| compound | symmetry | system | method | remark | calculated bandgap [eV] | measured |
|---|---|---|---|---|---|---|
| Hg₄CsP₂As | P4/mmm, no. 123 | - | SCAN | - | 0.0 | - |
| SnZrO₄ | Cmmm, no. 65 | at a pressure of 2 GPa | rSCAN | - | 2.9 | - |
| HfSnSiGeO₇ | P1, no. 1 | - | HSE03 | - | 3.9 | - |
| Al₇Ir | Pmmm, no. 47 | - | HSE06 | - | 0.0 | - |
| gallium (Ga) | Cmcm, no. 63 | at a pressure of 12 GPa | HSE06 | doubtful: it relaxed to a cell whose proportions differ from the given one's by over 8% | 0.0 | Ga (Cmce) at ambient pressure: band gap = 0 eV (a metal, no gap) |
| AuLa₂Ba | P4mm, no. 99 | - | AM05 | - | 0.0 | - |
| AlGaNAs | Pmn2₁, no. 31 | fixed GaAlNP cell | PBEsol+D4 | - | 0.0 | - |
| In2NSb | P3m1 | on the lattice of In2NAs | r²SCAN+SOC | - | 0.0 | - |
| RbCa2Cl5 | Immm | +3.6% shear strain between [010] and [100] | LAK | - | 5.4 | - |
| Ni₂TaB₂ | I4/mmm, no. 139 | fixed HfNi₂B₂ cell | PBEsol+SOC | - | 0.0 | - |
| Al2S3 | C2/m | - | EV93 | - | 1.8 | Al2S3 (wurtzite): band gap = 4.1 eV (298 K) |
| HfNiP | P-6m2 | - | PBEsol | - | 0.0 | - |
| Ga₇PAs₄Sb₂ | R3m, no. 160 | - | HSE06 | - | 0.4 | - |
| CsSiS3 | P-1 | -0.75% uniaxial strain along [100] | PBEsol | - | 2.2 | - |
| AuRbSeSO₈ | P1, no. 1 | - | mBEEF | - | 2.3 | - |
| cesium lead tribromide (CsPbBr₃) | R3̄c, no. 167 | under biaxial strain of +1.5% in the (0001) plane | evGW0@r²SCAN | - | 3.3 | - |